Simulation summary

compound	symmetry	system	functional	result
tetragonal SnGe	#119	ε_biax = +1% in the (110) plane, all other strains zero	GFN1-xTB (tight binding)	strain energy 3.061 meV/atom; average of the two in-plane principal stresses (tension taken as positive) 2.247 GPa
Nb2W2Mo	I4/mmm	+4.5% biaxial strain in the (001) plane, other dimensions held	PBE	DOS within ~0.2 eV of E_F 0.600 states/eV per atom; strain energy 108.1 meV/atom; average of the two in-plane principal stresses (tension taken as positive) 20.50 GPa
InAlO3	R32	-1.5% uniaxial strain along [1-100]	HSE06@PBE	theoretical band gap 4.21 eV
rhombohedral Cd4HgTe5	#160	ε_biax = +0.8% in the (0001) plane	revPBE	strain energy 0.733 meV/atom; average of the two in-plane principal stresses (tension taken as positive) 0.422 GPa